DFT results

1. Cr2MgSe4 (Fd-3m): PET-OMat-S (machine-learned potential) volume 22.2 Å³ per atom
2. AuCuSn2 (Pnnm): PET-MAD-S 1.6 (machine-learned potential) volume 20.9 Å³ per atom
3. OSSr2 (R-3m): DFT-PBEsol volume 21.4 Å³ per atom
4. AgIInN (C2): DFT-PBE volume 25.1 Å³ per atom
5. Hf3S6Se2Sn3Te4 (P3): PBE+D3(BJ) volume 25.5 Å³ per atom
6. zinc-blende AlP (F-43m): DFT-PBEsol volume 20.5 Å³ per atom
7. AsGa3In3P2Sb3 (Pm): DFT-PBEsol volume 27.4 Å³ per atom
8. ordered GaP0.4As0.6 (Imm2): PET-OMAD-S+D3(BJ) (machine-learned potential) volume 21.0 Å³ per atom